First-principles data

glassy (Hf0.65Si0.18Zr0.17)O2
functional: r2SCAN
remark: a learned potential made the glass
ε_s: 16.3

glassy Sn18.1Al8.5Si5Ga3.9O64.6
functional: r2SCAN with HSE06's shift
remark: a learned potential made the glass
calculated E_g (Tauc): 3.03 eV
refractive index n at λ = 633 nm: 1.892

amorphous Ge42Ga23Se35
functional: r2SCAN with HSE06's shift
remark: a learned potential made the glass
refractive index n at λ = 1550 nm: 3.988

amorphous Zr47Al31Hf11Y11 oxynitride with 45% N
functional: r2SCAN+rVV10
remark: a learned potential made the glass
density ρ: 5.495 g/cc
tensile modulus: 162 GPa
cation coordination number (mean): 5.43
bond length (mean): 2.105 Å
formation energy E_f: -2.62 eV/atom

glassy IGZO (Ga:In:Zn = 39:39:22)
functional: r2SCAN
remark: a learned potential made the glass
ε_s: 13.0

glassy Zr13.5Ti11.2Ta7.4O67.9
functional: r2SCAN
remark: a learned potential made the glass
ε_s: 24.0

glassy B15.6Al10.4Si8.2P3O62.8
functional: r2SCAN+rVV10
remark: a learned potential made the glass
density ρ: 2.183 g/cc
tensile modulus: 52.1 GPa
cation coordination number (mean): 3.65
bond length (mean): 1.568 Å
formation energy E_f: -2.78 eV/atom

glassy silicon-tellurium-selenium (15 at.% Si, 27.2 at.% Te and 57.8 at.% Se)
functional: HSE06
remark: a learned potential made the glass
calculated band gap E_g excluding band-tail states: 1.88 eV